formula & symmetry & functional & bulk modulus K [GPa] & measured \\
\hline
NiFe$_2$O$_4$ & Imma & r²SCAN+U & 188 & NiFe2O4 (spinel, Fd-3m): bulk modulus = 182 GPa \\
NaYIrH$_6$ & F-43m & DFT (r2SCAN) & 66 & - \\
K$_2$AlSiB$_6$ & R3m & DFT (r2SCAN) & 66 & - \\
Mg2V3S5 & C2/m & DFT (r2SCAN) & 91 & - \\
LaPdCu2 & Cmcm & r²SCAN+rVV10 & 98 & - \\
Fe2TiO5 & Cmcm & r²SCAN+U & 189 & - \\
ordered W$_{0.5}$Mo$_{0.5}$S$_4$ & P-1 & r²SCAN+D4 & 27 & - \\
PbSn3Te4 & Pm-3m & r²SCAN+rVV10 & 46 & - \\